DFT results

crystal, space group, case, method, remark, result
orthorhombic NbCo2B2, #69, -, DFT-LDA, -, electronic density of states near the Fermi level (within about 0.4 eV) 0.638 states/eV per atom
monoclinic ZrV2Mo3, #10, -, optB88-vdW, -, electronic density of states near the Fermi level (within about 0.4 eV) 1.021 states/eV per atom
monoclinic LuScAl4S8, #12, at the lattice parameters of LuScIn4S8, r²SCAN, -, electronic density of states near the Fermi level (within about 0.4 eV) 0.396 states/eV per atom
trigonal HfWTiN3, #164, at the lattice parameters of HfZrTiN3, r²SCAN, -, electronic density of states near the Fermi level (within about 0.4 eV) 0.494 states/eV per atom
hexagonal VW2N3, #190, -, r²SCAN, -, electronic density of states near the Fermi level (within about 0.4 eV) 0.523 states/eV per atom; polycrystalline shear modulus in the Voigt-Reuss-Hill approximation 236.3 GPa; E_VRH 589.6 GPa; ω_max(Γ) of the simulation cell 641.9 cm⁻¹; Hill-averaged Poisson ratio 0.248; polycrystalline P-wave velocity 7.321 km/s
tetragonal W8Al3B, #89, -, GGA-PBEsol, -, electronic density of states near the Fermi level (within about 0.4 eV) 0.650 states/eV per atom; polycrystalline shear modulus in the Voigt-Reuss-Hill approximation 120.0 GPa; E_VRH 312.0 GPa; ω_max(Γ) of the simulation cell 573.2 cm⁻¹; ΔE_mix vs. I4/mcm W2B and I4/mcm W2Al 42.81 meV/atom; Hill-averaged Poisson ratio 0.300
rhombohedral In7As2Bi5, #160, -, N12, -, electronic density of states near the Fermi level (within about 0.4 eV) 0.148 states/eV per atom
monoclinic Fe6Co4NiPd, #12, -, PBEsol+SOC, -, electronic density of states near the Fermi level (within about 0.4 eV) 0.980 states/eV per atom; maximum spin magnetic moment on a single atom 2.745 μ_B; highest atom-resolved orbital moment m_L in absolute value 0.070 μ_B
Mg2ScAg, P4/mmm, -, SCAN, -, electronic density of states near the Fermi level (within about 0.4 eV) 0.644 states/eV per atom
orthorhombic Ir6Zn3Al2Ga, #71, -, optB88-vdW, -, electronic density of states near the Fermi level (within about 0.4 eV) 0.296 states/eV per atom
monoclinic Hf2SnSTe5, #8, -, r2SCAN+D3(BJ), -, electronic density of states near the Fermi level (within about 0.4 eV) 0.349 states/eV per atom; polycrystalline shear modulus in the Voigt-Reuss-Hill approximation 12.63 GPa; E_VRH 31.80 GPa; ω_max(Γ) of the simulation cell 310.3 cm⁻¹; Hill-averaged Poisson ratio 0.259
orthorhombic MgTi2O4, #63, -, HSE, -, electronic density of states near the Fermi level (within about 0.4 eV) 0.238 states/eV per atom
Ti3Mo3C4N2, P4mm, -, r2SCAN+SOC, -, electronic density of states near the Fermi level (within about 0.4 eV) 0.464 states/eV per atom
orthorhombic Ir6Zn3ZrAl2, #71, (100) plane strained biaxially by +0.75%, GGA-PBEsol, -, electronic density of states near the Fermi level (within about 0.4 eV) 0.246 states/eV per atom; strain energy 2.044 meV/atom; average in-plane stress (tensile positive) 3.021 GPa
monoclinic Ti2TaMoNb2C6, #5, -, rMS-RPBEl, -, electronic density of states near the Fermi level (within about 0.4 eV) 0.331 states/eV per atom
monoclinic Ti4Ga3Si5, #8, -, HSE, -, electronic density of states near the Fermi level (within about 0.4 eV) 0.348 states/eV per atom
orthorhombic Mg2LaYPd2Si4, #21, -, vdW-DF3-opt2, -, electronic density of states near the Fermi level (within about 0.4 eV) 0.252 states/eV per atom; ΔE_mix vs. I-4m2 MgLaPdSi2 and I-4m2 MgYPdSi2 8.964 meV/atom
cubic Cd3Nd, #225, -, GGA-PBEsol, not the ground state, electronic density of states near the Fermi level (within about 0.4 eV) 1.708 states/eV per atom; degree of spin polarisation around E_F 80.07 %; maximum spin magnetic moment on a single atom 3.346 μ_B
monoclinic La6N2Se3S, #5, -, r2SCAN-L, -, electronic density of states near the Fermi level (within about 0.4 eV) 0.449 states/eV per atom
tetragonal Hf3TaIn8, #139, -, GGA-PBEsol, -, electronic density of states near the Fermi level (within about 0.4 eV) 0.576 states/eV per atom; ω_max(Γ) of the simulation cell 166.5 cm⁻¹; ΔE_mix vs. P4/mmm HfIn2 and P4/mmm TaIn2 -0.445 meV/atom
Ti2Cr3Mo, R-3m, -, HSEsol, -, electronic density of states near the Fermi level (within about 0.4 eV) 0.422 states/eV per atom; ω_max(Γ) of the simulation cell 412.8 cm⁻¹; ΔE_mix vs. Fd-3m TiCr2 and Fd-3m TiMo2 30.67 meV/atom
Ag2FePbS4, Fmm2, -, vdW-DF-C09, -, electronic density of states near the Fermi level (within about 0.4 eV) 0.478 states/eV per atom; maximum spin magnetic moment on a single atom 2.599 μ_B
tetragonal TaAu4, #139, -, SCAN, -, electronic density of states near the Fermi level (within about 0.4 eV) 0.417 states/eV per atom
monoclinic Pd10MgZn, #12, -, GGA-PBEsol, -, electronic density of states near the Fermi level (within about 0.4 eV) 1.101 states/eV per atom; polycrystalline shear modulus in the Voigt-Reuss-Hill approximation 57.59 GPa; E_VRH 156.1 GPa; Hill-averaged Poisson ratio 0.355; polycrystalline P-wave velocity 4.832 km/s; transverse elastic wave velocity in the polycrystal 2.290 km/s
monoclinic V2CrFe, #5, -, DFT-LDA, -, electronic density of states near the Fermi level (within about 0.4 eV) 1.070 states/eV per atom
monoclinic La2Fe2Al2C, #12, -, DFT-LDA, -, electronic density of states near the Fermi level (within about 0.4 eV) 0.779 states/eV per atom
orthorhombic SrCdIn, #44, -, N12, -, electronic density of states near the Fermi level (within about 0.4 eV) 0.473 states/eV per atom
orthorhombic La4Pt2Cu5Ag, #42, -, BEEF-vdW, -, electronic density of states near the Fermi level (within about 0.4 eV) 0.682 states/eV per atom
orthorhombic LaYNi8Ge2, #71, -, DFT-LDA, -, electronic density of states near the Fermi level (within about 0.4 eV) 0.676 states/eV per atom
Sc3CoIrSn, I4/mmm, -, DFT-LDA, -, electronic density of states near the Fermi level (within about 0.4 eV) 0.600 states/eV per atom; maximum spin magnetic moment on a single atom 0.023 μ_B; degree of spin polarisation around E_F 2.89 %
orthorhombic Sc3Zr3Ru3CuPt2, #44, -, r²SCAN, -, electronic density of states near the Fermi level (within about 0.4 eV) 0.545 states/eV per atom; polycrystalline shear modulus in the Voigt-Reuss-Hill approximation 50.87 GPa; E_VRH 138.0 GPa; ω_max(Γ) of the simulation cell 274.2 cm⁻¹; ΔE_mix vs. F-43m ScZrRuPt and F-43m ScZrRuCu -15.41 meV/atom; Hill-averaged Poisson ratio 0.357
cubic CuAgP, #216, -, r2SCAN+SOC, -, electronic density of states near the Fermi level (within about 0.4 eV) 0.417 states/eV per atom; ΔE_mix vs. Fm-3m Cu2P and Fm-3m Ag2P 98.84 meV/atom